With optB88-vdW, we obtain for TiTaAl6 in C2/m, No. 12 a DOS near EF (about ±0.2 eV) of 0.314 states/eV per atom.